{"formula": "PbZnSSe", "sg": "P4/mmm", "xc": "DFT-PBEsol", "near-Fermi-level density of states (DOS, window half-width ≈ 0.2 eV) [states/eV per atom]": 0.217, "⟨v_F⟩ [10⁵ m/s]": 7.323}
{"formula": "BaMnCoAs2", "sg": "I-4m2", "xc": "vdW-DF-C09", "remark": "doubtful", "volume [Å³ per atom]": 19.6}
{"formula": "WMoS3Se", "sg": "P3m1", "case": "+3% uniaxial strain along [1-100]", "xc": "rev-vdW-DF2", "volume [Å³ per atom]": 19.2}
{"formula": "AgInPCl", "sg": "P-6m2", "case": "at 6 GPa", "xc": "SCAN", "near-Fermi-level density of states (DOS, window half-width ≈ 0.2 eV) [states/eV per atom]": 0.410, "⟨v_F⟩ [10⁵ m/s]": 5.924}
{"formula": "GeSi3O8", "sg": "C2", "case": "at 9 GPa", "xc": "DFT-PBEsol", "electron effective mass m* [m₀]": 0.51}
{"formula": "WMoS2Se2", "sg": "P-6m2", "case": "-4.5% biaxial strain in the (0001) plane", "xc": "PBE+D3(BJ)", "volume [Å³ per atom]": 17.2}
{"formula": "CuI", "case": "2D sheet, uniaxial strain ε_yy = -1.5%, y in-plane and ⊥ shortest lattice vector", "xc": "DFT-PBE", "E_vac − E_CBM [eV]": 2.70}
{"formula": "monoclinic ordered Cd₀.₂₅Zn₀.₇₅Se₀.₅Te₀.₅", "sg": "Pm", "case": "biaxial ε_∥ = +2.4%, (001) plane", "xc": "HSE06@PBE", "computed minimum direct band gap [eV]": 1.391}